Sc$_{7}$Y$_{3}$ (space group C2/m, monoclinic) / PET-MAD-S 1.6 (machine-learned potential) (remark: without LO-TO splitting) / highest-frequency Γ mode without LO–TO splitting 183 cm⁻¹
MnRuTa$_{2}$ (space group P4/mmm, tetragonal) / MACE-MPA-0 (machine-learned potential) (remark: without LO-TO splitting) / highest-frequency Γ mode without LO–TO splitting 204 cm⁻¹
InMg$_{3}$Zn (space group C2/m, monoclinic) / PBEsol (remark: without LO-TO splitting) / highest-frequency Γ mode without LO–TO splitting 264 cm⁻¹
CdZn2STe2 (space group I-4m2) / Stillinger-Weber (force field) (remark: without LO-TO splitting) / highest-frequency Γ mode without LO–TO splitting 405 cm⁻¹
Cs2HgSnTe4 (space group I-42m, No. 121) / PBEsol (remark: without LO-TO splitting) / highest-frequency Γ mode without LO–TO splitting 184 cm⁻¹
Y3PdCu2 (space group P4/mmm) / PET-OMat-S (machine-learned potential) (remark: without LO-TO splitting) / highest-frequency Γ mode without LO–TO splitting 156 cm⁻¹
Bi$_{2}$PtSe (space group R-3m, rhombohedral) / SevenNet-0 (machine-learned potential) (remark: doubtful: it relaxed to a cell whose proportions differ from the given one's by over 8%; without LO-TO splitting) / highest-frequency Γ mode without LO–TO splitting 103 cm⁻¹
Ir$_{4}$NiRu$_{4}$ (space group I4/mmm, tetragonal) / SevenNet-l3i5 (machine-learned potential) (remark: without LO-TO splitting) / highest-frequency Γ mode without LO–TO splitting 233 cm⁻¹